At the HSE06 on r²SCAN geometries level, an In atom (bonded to 6 O; 3.09 Å from the defect) at interstitial H (charge +1; as a hydroxyl; nearest metals Zn at 2.3 Å, Zn at 2.4 Å, In at 2.6 Å, Zn at 2.7 Å and Ga at 2.9 Å) in a-InGaZnO4 at a low density of 4.75 g/cm³ (remark: such values missed their lab check, which had only other elements; a learned potential made the glass) shows a QCC C_Q for In-115 of 147 MHz.